Calculated properties

- HMgOF (space group Pmn2$_{1}$, #31): HSE06 volumetric mass density 2.860 g/cm^3, average nearest-neighbor distance 1.448 Å, length of lattice vector a 3.061 Å, cell length b 5.024 Å, cell length c 4.555 Å, ⟨d⟩ from the Mg site to its 6 NNs 2.064 Å; vs experimental value: HMgOF (phase not stated): density = 2.743 g/cm³ (X-ray density, X-ray cell volume)
- Sb$_{3}$InTe$_{6}$ (space group R$\bar{3}$m, #166), R$\bar{3}$m configuration, 17% heteroatomic pairs: r²SCAN+D3(BJ) volumetric mass density 6.388 g/cm^3, average nearest-neighbor distance 3.004 Å, length of lattice vector a 4.278 Å, cell length c 122.6 Å